DFT results

DFT-HSE06 run on GaN, complex of a vacancy on the Ga sublattice and substitutional B on the Ga site, charge -1, spin 1, about C1 symmetry, nucleus: Ga with 4 N at 1.92 to 1.96 Å, 5.26 Å from the atom with the most spin (remark: the isotropic part lacks core polarization) finished: A_iso(⁶⁹Ga) = -49.5 MHz, dipolar hyperfine coupling T(⁶⁹Ga) (A∥ = A_iso + 2T) = 0.46 MHz
r2SCAN on HSE06 geometries run on GaP, H interstitial, charge 0, spin 1/2, about C3v symmetry, nucleus: Ga with 4 P at 2.36 Å, 3.87 Å from the atom with the most spin, mean of 3 alike (remark: this charge is never the stable one; the isotropic part lacks core polarization; in a test radical the isotropic part was over 25% off the all-electron value) finished: A_iso(⁶⁹Ga) = 60.3 MHz, dipolar hyperfine coupling T(⁶⁹Ga) (A∥ = A_iso + 2T) = 3.66 MHz
DFT-HSE06 run on β-Ga2O3, substitutional Cu on the Ga site, charge -1, spin 1/2, on the Ga site with 6 O at a mean 2.00 Å, about C1 symmetry, nucleus: Ga with 4 O at 1.82 to 1.88 Å, 3.32 Å from the atom with the most spin, mean of 2 alike (remark: the isotropic part lacks core polarization) finished: A_iso(⁶⁹Ga) = 12.4 MHz, dipolar hyperfine coupling T(⁶⁹Ga) (A∥ = A_iso + 2T) = 1.54 MHz
r2SCAN on HSE06 geometries run on InGaZnO4 (P2/m), substitutional Ir on the Ga site, Ga and Zn ordered in rows, charge +1, spin 1/2, about Cs symmetry, nucleus: Ga with 5 O at 1.85 to 2.20 Å, 3.43 Å from the atom with the most spin, mean of 2 alike (remark: the isotropic part lacks core polarization; in a test radical the isotropic part was over 25% off the all-electron value) finished: A_iso(⁶⁹Ga) = 112 MHz, dipolar hyperfine coupling T(⁶⁹Ga) (A∥ = A_iso + 2T) = 6.42 MHz
PBEsol on HSE06 geometries run on GaAs, complex of a vacancy on the Ga sublattice and substitutional O on the As site, charge -1, spin 1/2, about Cs symmetry, nucleus: Ga with 4 As at 2.43 to 2.48 Å, 2.43 Å from the atom with the most spin, mean of 2 alike (remark: rough, as it's sensitive to the k-mesh; the isotropic part lacks core polarization) finished: A_iso(⁶⁹Ga) = -9.10 MHz, dipolar hyperfine coupling T(⁶⁹Ga) (A∥ = A_iso + 2T) = 1.86 MHz